{"compound": "BaMgAg", "space_group": "#139", "method": "MGGAC", "density of electronic states g(E) within roughly 0.4 eV on either side of the Fermi level [states/eV per atom]": 0.768}
{"compound": "Cd₂Hg₃STe₄", "space_group": "#8", "system": "V(Cd) (q = 0) center (next to 3 S and 1 Te), 30-atom cell, from the pure elements", "method": "r²SCAN+D3(BJ)-ATM", "remark": "doubtful", "defect formation energy [eV]": 2.7}
{"compound": "Ce2N2Se", "space_group": "P-3m1", "system": "(11-20) surface, 7.8 Å film", "method": "PBEsol+D3(BJ)+U", "remark": "doubtful: it includes the strain energy of another functional's geometry", "surface energy [J/m^2]": 1.6}
{"compound": "Ti2AlC", "space_group": "R-3m", "method": "r²SCAN", "lattice constant a [Å]": 3.055, "unit-cell edge length c [Å]": 20.66}
{"compound": "SrAuBi", "space_group": "#194", "system": "Se(Bi) center, 1 in 8", "method": "r²SCAN-L", "remark": "doubtful: it includes the strain energy of another functional's geometry", "substitution energy [eV]": -0.4}
{"compound": "AuIn", "space_group": "#63", "system": "(001) face, 10.7 Å film", "method": "GGA-PBEsol", "density of electronic states g(E) within roughly 0.2 eV on either side of the Fermi level [states/eV per atom]": 0.392}
{"compound": "InGa₄AlAs₅N", "space_group": "#143", "method": "SCAN+rVV10", "remark": "doubtful: it includes the strain energy of another functional's geometry", "enthalpy of mixing ΔH_mix from the P3 end members InGa₄AlN₆ and InGa₄AlAs₆ [meV per atom]": 87.78}
{"compound": "MgCu2SiS4", "space_group": "Pmn21", "observed": "band gap = 3.2 eV (orthorhombic)", "method": "ωB97X", "calculated largest eigenvalue gap in the neighborhood of the Fermi level [eV]": 7.858, "calculated occupied-unoccupied gap [eV]": 7.858}
{"compound": "W₂SSe₃", "space_group": "#44", "system": "V(Se) (q = 0) center (site 3 of 3), 24-atom cell, from the pure elements", "method": "HSE", "remark": "doubtful: it includes the strain energy of another functional's geometry", "defect formation energy [eV]": 3.0}
{"compound": "Hf₄SbAs₂P", "space_group": "#187", "system": "Bi(Sb) center, 1 in 4", "method": "rVV10", "density of electronic states g(E) within roughly 0.4 eV on either side of the Fermi level [states/eV per atom]": 0.302}
{"compound": "RhPt₂Zn₄", "space_group": "#139", "system": "Rh(Zn) (q = 0) center, 28-atom cell, from the pure elements", "method": "r²SCAN", "defect formation energy [eV]": 1.6}
{"compound": "HgZn₂STe₂", "space_group": "#156", "system": "S(Te) (q = 0) center (next to 3 Hg and 1 Zn), 24-atom cell, from the pure elements", "method": "PET-OMat-S (machine-learned potential)", "defect formation energy [eV]": -0.4}
{"compound": "YAu2Al4Si", "space_group": "P4/nmm", "system": "Pt substituting for Au (5-fold site), 1 in 8", "method": "vdW-DF-cx", "density of electronic states g(E) within roughly 0.4 eV on either side of the Fermi level [states/eV per atom]": 0.245}
{"compound": "W₂Ru₃Ir₃", "space_group": "#187", "system": "W(Ru) (q = 0) center, 24-atom cell", "method": "r²SCAN+SOC", "density of electronic states g(E) within roughly 0.4 eV on either side of the Fermi level [states/eV per atom]": 0.592}
{"compound": "K₂NH₅", "space_group": "#8", "method": "r²SCAN", "Debye temperature from elastic constants [K]": 250.1}
{"compound": "VGaO3", "space_group": "P63/mmc", "method": "HSE", "total magnetic moment per atom [Bohr magnetons per atom]": 0.4}
{"compound": "HfTiS₄", "space_group": "#12", "system": "sheet, 2 layers", "method": "r²SCAN+D3(BJ)", "CBM depth below vacuum [eV]": 5.7}
{"compound": "c-BN", "system": "Pt(B) center, 1 in 27", "method": "mBJ", "remark": "doubtful: differences from other cells or methods may come from unequal k-meshes, smearings or other settings", "maximum spin magnetic moment on a single atom [μB]": 1.312}
{"compound": "Ba₂Zn₃In₂", "space_group": "#12", "method": "HSE", "density of electronic states g(E) within roughly 0.4 eV on either side of the Fermi level [states/eV per atom]": 0.600}
{"compound": "CdZnSi₂As₄", "space_group": "#82", "method": "PET-OMat-S (machine-learned potential)", "incompressibility [GPa]": 62}
{"compound": "IrCo4Ag3", "space_group": "P3m1", "system": "(11-20) surface, 4.0 Å film", "method": "BLYP", "work function Φ [eV]": 3.9}
{"compound": "Li₄YLu₃Pt₄Ge₄", "space_group": "#215", "method": "vdW-DF2", "remark": "doubtful: it includes the strain energy of another functional's geometry", "enthalpy of formation [eV atom⁻¹]": -0.7}
{"compound": "hexagonal WC", "space_group": "P-6m2", "system": "Re substituting for W, 1 in 18", "method": "vdW-DF-cx", "remark": "doubtful: it includes the strain energy of another functional's geometry", "substitution energy [eV]": 0.2}
{"compound": "Ti₄TaN₄", "space_group": "#87", "system": "W(Ti) center, 1 in 16", "method": "GGA-PBEsol", "density of electronic states g(E) within roughly 0.4 eV on either side of the Fermi level [states/eV per atom]": 0.408}
{"compound": "Mo₂P₃As", "space_group": "#8", "method": "r²SCAN", "lattice constant a [Å]": 11.36, "lattice parameter b [Å]": 3.182, "unit-cell edge length c [Å]": 5.079}
{"compound": "LiScZrCoCu₂Al₃", "space_group": "#6", "method": "PET-OMat-S (machine-learned potential)", "enthalpy of formation [eV atom⁻¹]": -0.4}
{"compound": "Pd₂Ge", "space_group": "#157", "system": "Li(Pd) center (11-fold site), 1 in 18", "method": "HSE", "substitution energy [eV]": 0.0}
{"compound": "Cu₃AgAl₄O₈", "space_group": "#166", "method": "GGA-PBEsol", "mean atomic volume [Å³/atom]": 10}
{"compound": "HfSnO4", "system": "(001) film, about 10 Å thick (on the ordered crystal's own axes), with S for the outermost O", "method": "HSEsol", "CBM depth below vacuum [eV]": 5.5}
{"compound": "orthorhombic FeSi₂", "system": "W(Fe) center (site 2 of 2), 1 in 8", "observed": "undoped FeSi2 (β, orthorhombic, Cmce): band gap = 0.87 eV (298 K, direct)", "method": "r²SCAN", "calculated largest eigenvalue gap in the neighborhood of the Fermi level [eV]": 0.540, "calculated occupied-unoccupied gap [eV]": 0.540}
{"compound": "SrLaCu₂As₂", "space_group": "#164", "system": "Ta(Sr) center, 1 in 4", "method": "HSE", "density of electronic states g(E) within roughly 0.4 eV on either side of the Fermi level [states/eV per atom]": 0.406}
{"compound": "RaMnTeO₆", "space_group": "#149", "system": "Arᵢ (q = 0) center, 27-atom cell", "method": "revTPSS", "net spin magnetic moment per cell [μB]": 9, "maximum spin magnetic moment on a single atom [μB]": 2.729}